Computed values

r2SCAN run on (001) U5O4S5 surface (space group No. 139) finished: surface energy = 0.50 J/m2
r2SCAN run on FeB-type HfSi (space group Pnma), (210) surface finished: surface energy = 1.58 J/m2
r2SCAN+rVV10 run on (001) LiNaS surface (space group No. 129) finished: surface energy = 0.42 J/m2
r2SCAN+rVV10 run on (01-18) γ-InSe surface (space group No. 160) (remark: may be polar) finished: surface energy = 0.54 J/m2
r2SCAN+rVV10 run on (103) In16Cd7ReGe8As32 surface (space group No. 121) finished: surface energy = 0.77 J/m2
r2SCAN run on (0001) KSbTeO6 surface (space group No. 163) (remark: may be polar) finished: surface energy = 0.97 J/m2
r2SCAN+rVV10 run on (010) gamma-WO3 surface finished: surface energy = 1.19 J/m2
r2SCAN+rVV10 run on (310) InCdAgS3 surface (space group No. 20) finished: surface energy = 0.58 J/m2
r2SCAN run on (100) Y2Se3O12 surface (space group No. 60) finished: surface energy = 0.46 J/m2
r2SCAN run on HfWO4 (space group P-1), (110) surface finished: surface energy = 1.67 J/m2
r2SCAN run on L10 NiCu (space group P4/mmm), (100) surface finished: surface energy = 2.08 J/m2
r2SCAN run on (02-21) Ir3Ti2Li surface (space group No. 164) finished: surface energy = 2.77 J/m2
r2SCAN run on (10-11) ternary skutterudite Rh2Ge3S3 surface (space group No. 148) (remark: may be polar) finished: surface energy = 0.97 J/m2
r2SCAN run on (0001) Ru4Co3 surface (space group No. 166) (remark: perhaps lowered by a distortion) finished: surface energy = 2.61 J/m2
r2SCAN run on CaMgO2 (space group Pnma), (103) surface finished: surface energy = 1.38 J/m2
r2SCAN run on (102) HgMgSi2As4 surface (space group No. 82) finished: surface energy = 0.66 J/m2